- clean C54-TiSi₂(001), surface Ti atom (bonded to 8 Si, and to Cl of the adsorbate; level with the adsorbate-free surface's top heavy atom; one of 2 alike) beside intact adsorbed SiCl4, coverage 0.64 per nm²: r2SCAN ΔSCF on r2SCAN+rVV10 geometries (remark: its lab check passed, but had no case like this; the thin slab distorts; the surface is metastable, as it has a lower form; its calibration, in a metal, may not carry over; at best metastable, as a reacted form is lower) E_B(Ti 2p3/2) (E_F = 0, calibrated to one experimental line) 453.81 eV
- the reaction Ru(dmbd)(CO)3* + O* → Ru(CO)3* + CH3C(CH2)C(CH2)(CH3)O* on Ru(0001), dmbd: 2,3-dimethylbutadiene: r2SCAN+rVV10//rev-vdW-DF2 (remark: the same calculation in rev-vdW-DF2 missed its lab check; a ligand is bound by another atom than usual; only an estimate, as no saddle converged) E_act vs. separately adsorbed reactants 2.40 eV
- gas-phase dissociative ionization e⁻ + SiH(OMe)2 → Si(OMe)2⁺ + H + 2 e⁻: CCSD(T)//ωB97X-D3(BJ) (remark: not checked against measurements) thermochemical onset at 0 K 10.28 eV
- Os on W's site in free-standing monolayer 2H-WS2: r2SCAN+rVV10 (remark: not checked against measurements) formation energy of the neutral defect relative to bulk hcp Os and bulk bcc W 3.37 eV